DFT results

We ran r2SCAN, with independent particles on cubic Ru1 Ta2 W1 (Fm-3m) and found that its film's extinction coefficient k at 248 nm is 3.15 and its film's refractive index n at 248 nm is 2.64.
We ran r2SCAN with the gap of HSE06, with independent particles on orthorhombic Al1 Ba2 Bi1 Se2 Te3 (Cmc21) and found that its film's extinction coefficient k at 248 nm is 1.63 and its film's refractive index n at 248 nm is 2.30.
When cubic Be3 Se4 Zn1 (P-43m) is calculated with r2SCAN with the gap of HSE06, with independent particles, the film's extinction coefficient k at 248 nm is 0.28 and the film's refractive index n at 248 nm is 3.42.
We ran r2SCAN with the gap of HSE06, with independent particles on Ba2BiAlTe2Se3 (Pnma) and found that its film's extinction coefficient k at 248 nm is 1.49 and its film's refractive index n at 248 nm is 2.75.